With G0W0@r2SCAN (with r2SCAN's spin-orbit coupling added), we obtain for chalcopyrite MgGeP₂ a smallest vertical gap minus band gap by single-shot GW including spin-orbit effects of 0.00 eV.
With AFQMC on cohesion (against r2SCAN), we obtain for Ca₃Al₂O₆ in I4/mmm, tetragonal a ΔE_coh (AFQMC − DFT) of -0.13 eV/atom.
With r²SCAN, we obtain for the (100) surface of CaCrO4 in I41/amd (no spin) an ionisation energy of 7.71 eV.
Calculations on KBePO₄ in Pna2₁, orthorhombic with r²SCAN yield a volumetric mass density of 2.72 g/cm^3, an energy above the convex hull of competing phases of -85 meV/atom and a cohesive energy of the solid of 5.47 eV/atom.
With HSE06, we obtain for Ruddlesden-Popper Ba₂SnO₄ in I4/mmm, tetragonal a computed energy gap of 4.37 eV.
Calculations on Na4Sr2SiP4 in Cc with HSE06 yield a computed E_g (direct) of 1.64 eV.
Calculations on Ba₂O(SO₄) in C2/m, monoclinic with r²SCAN yield a formation energy of -2.50 eV/atom.
Calculations on the (110) surface plane of ordered Ba₀.₇₅Sr₀.₂₅O in Pm-3m, cubic with r²SCAN yield a surface energy per unit area of 0.62 J/m².